Calculated properties

Rh6Mg2C in Fm-3m, (111) facet, thickness t = 4.5 Å | r²SCAN+D3(BJ) | workfunction: 4.7 eV
AlCuGe in F-43m, (110) facet, thickness t = 4.1 Å | DFT-r2SCAN (remark: doubtful) | workfunction: 4.5 eV
TiZr3SeTe7 in P3m1, neutral titanium antisite on the tellurium site (Ti_Te) (site 6 of 7), calculated in a cell of 36 atoms | DFT (LDA) | N(E) within ~0.4 eV of E_F: 0.635 states/eV per atom
HfPd2Au in P4/mmm | r²SCAN+SOC | N(E) within ~0.2 eV of E_F: 0.319 states/eV per atom | average v_F: 6.293 10⁵ m/s
InGaSe2 in C2/m | r²SCAN+D4 | electron effective mass: 0.14 m0
Al2SiSe in I-42d | MS-PBEl | formation energy from the elements: -0.3 eV atom⁻¹
TiMo2Mn in F-43m, neutral Ti-on-Mn antisite, 32-atom cell | DFT-r2SCAN | N(E) within ~0.4 eV of E_F: 0.726 states/eV per atom
GaInLi2Se4 in I-4, neutral missing indium atom (v_In), 40-atom supercell, referenced to the pure elements | DFT-r2SCAN | defect formation energy: 5.2 eV
Al3Ga2As5 in C2, neutral missing aluminum atom (v_Al) (site 2 of 2), calculated in a cell of 40 atoms | r²SCAN+D3(BJ)-ATM | total magnetization of the cell: 3 Bohr magnetons | largest local spin magnetic moment μ_spin: 0.315 Bohr magnetons
In2Pd4La in I4/mmm | vdW-DF2 | N(E) within ~0.4 eV of E_F: 0.448 states/eV per atom
GdCsS2 in P63/mmc, phosphorus replacing sulfur (P_S), 1 in every 16 substituted | DFT-PBEsol | calculated maximum gap around the Fermi energy: 1.207 eV | calculated energy separation between the highest filled and lowest empty states: 0.000 eV
OsK2O2Cl4 in I4/mmm, tellurium replacing chlorine (Te_Cl), 1 in every 16 substituted | DFT-HSE06 | substitutional energy: 2.3 eV
Ba2VS4 in I4/mmm, (001) surface, 15.6 Å film | DFT-PBEsol | net magnetic moment μ: 0.1 μ_B/atom
AlRh2Mn in Fm-3m, (110) facet, thickness t = 4.2 Å | DFT (LDA) | workfunction: 4.8 eV
AgBSe2 in I-42d, (110) surface, 8.0 Å film | DFT-HSE06 | average nearest-neighbor distance ⟨d_NN⟩: 2.162 Å | separation of the film's two opposite outermost atomic planes: 7.488 Å | min. internuclear distance: 1.916 Å
CoPS3 in C2/m, freestanding sheet, 2-layer | r²SCAN+rVV10 | IP: 5.0 eV
Pt3Fe2V in P4/mmm | DFT-PBEsol | N(E) within ~0.2 eV of E_F: 0.729 states/eV per atom | spin polarisation near the Fermi level: -3.49 % | shear modulus (VRH average): 125.8 GPa | Hill-averaged Young's modulus: 321.4 GPa | elastic stiffness c11: 475.8 GPa | elastic stiffness c12: 82.29 GPa
AlFe4W in F-43m, gallium replacing aluminum (Ga_Al), 1 in every 4 substituted | DFT-PBEsol | N(E) within ~0.4 eV of E_F: 1.003 states/eV per atom | spin polarisation near the Fermi level: -12.10 % | total magnetization of the cell: 23.1 Bohr magnetons | largest local spin magnetic moment μ_spin: 1.542 Bohr magnetons
VLaO3 in R-3c | DFT-r2SCAN (remark: not the ground state) | N(E) within ~0.4 eV of E_F: 0.454 states/eV per atom | spin polarisation near the Fermi level: 100 % | largest local spin magnetic moment μ_spin: 1.592 Bohr magnetons; vs observed: VLaO3 (distorted perovskite): ordered moment = 1.3 μB (for V, 4.2 K, neutron diffraction)
CuSrAs in P-6m2, (11-20) facet, thickness t = 6.2 Å | DFT-r2SCAN | surface energy per unit area: 1.0 J/m2
Pd6YCa in P4/mmm, lanthanum replacing calcium (La_Ca), 1 in every 4 substituted | DFT-PBEsol | N(E) within ~0.4 eV of E_F: 0.721 states/eV per atom
CuPdSr2As4 in Amm2 | PET-OMAD-S (machine-learned potential) | volume per atom: 21 Å3/atom
A15 Nb3Ge, sodium replacing niobium (Na_Nb), 1 in every 24 substituted | DFT (LDA) | N(E) within ~0.4 eV of E_F: 0.953 states/eV per atom
CdBa2 in I4/mmm, indium replacing cadmium (In_Cd), 1 in every 9 substituted | DFT-PBEsol | substitutional energy: -0.4 eV
TlLi2Cl3 in Immm, (010) facet, thickness t = 7.7 Å | vdW-DF-C09 | calculated electronic band gap: 3.3 eV
CdZn3Se2Te2 in Cm, (010) surface, 6.3 Å film | HISS | IP: 6.4 eV
PbCsCO3F in P-6m2, thallium replacing lead (Tl_Pb), 1 in every 6 substituted | DFT-r2SCAN (remark: doubtful: the cell's symmetry or starting geometry may have kept it from a lower structure) | mean distance between the dopant and its 8 nearest neighbours: 2.683 Å
SiBi3O7 in C2221 | DFT-PBEsol | formation energy from the elements: -1.6 eV atom⁻¹
Ga10Rh3IrBa2 in Cm | DFT-r2SCAN | density: 7.627 g/cm³ | average nearest-neighbor distance ⟨d_NN⟩: 2.566 Å | lattice parameter a: 11.49 Å | b: 7.121 Å | c lattice constant: 8.432 Å | lattice angle β of the conventional cell: 111.6 °
IrNi5Zn4 in P4/mmm, (101) surface, 10.4 Å film | DFT (LDA) | N(E) within ~0.2 eV of E_F: 0.774 states/eV per atom
Sn2GeS3, sheet | DFT-PBEsol | CBM depth below vacuum: 3.2 eV
V2ZrHfS8 in C2/m, freestanding sheet, layer count 1 | rVV10 (remark: doubtful: the cells may differ in a second way, such as a distortion that only some of them made, so their differences needn't come from the stated change) | calculated electronic band gap: 0.0 eV